Calculated properties

1. CdZnS2 (No. 115), point defect Li_Zn, in the growth that favours it most: r²SCAN with HSE06 band edges (remark: further charges may be stable) formation energy with Fermi level in mid gap 0.13 eV
2. SrGa2O4 (No. 4), point defect H_i, in the growth that favours it most: r²SCAN with HSE06 band edges formation energy with Fermi level in mid gap 0.15 eV
3. chalcopyrite-type ZnGeP2, point defect Al_Ge, in the growth that favours it most: r²SCAN with HSE06 band edges formation energy with Fermi level in mid gap -0.13 eV
4. AgGeSiP3 (Cm), interstitial H, in the growth that favours it most: r²SCAN with HSE06 band edges (remark: further charges may be stable) formation energy with Fermi level in mid gap 1.41 eV
5. Sr(NO3)2 (No. 205), point defect Cl_O, in equilibrium with the phases into which the crystal would decompose: r²SCAN with HSE06 band edges formation energy with Fermi level in mid gap 3.35 eV
6. clausthalite (PbSe), point defect Li_Pb, in the growth that favours it most: r²SCAN+rVV10 with HSE06 band edges formation energy with Fermi level in mid gap -0.19 eV
7. Ag2GeO3 (P212121), O vacancy, site 4a at 0.15 0.92 0.96, in equilibrium with the phases into which the crystal would decompose: r²SCAN with HSE06 band edges (remark: further charges may be stable) formation energy with Fermi level in mid gap 1.67 eV
8. Ta2Sb2S7 (Imm2), Se on S's site, site 4d at 0 0.31 0.18, in the growth that favours it most: r²SCAN+rVV10 with HSE06 band edges formation energy with Fermi level in mid gap 0.15 eV
9. WS2 (P-6m2), interstitial S, in the growth that favours it most: r²SCAN+rVV10 with HSE06 band edges (remark: further charges may be stable) formation energy with Fermi level in mid gap 1.81 eV
10. MgCd4S5 (No. 160), point defect Al_Mg, in the growth that favours it most: r²SCAN+rVV10 with HSE06 band edges formation energy with Fermi level in mid gap -0.53 eV
11. AgGaP2Se6 (No. 163), point defect S_Se, in the growth that favours it most: r²SCAN+rVV10 with HSE06 band edges formation energy with Fermi level in mid gap 0.08 eV
12. AgCuCdGeSe4 (No. 82), point defect V_Cd, in the growth that favours it most: r²SCAN+rVV10 with HSE06 band edges (remark: further charges may be stable) formation energy with Fermi level in mid gap 1.29 eV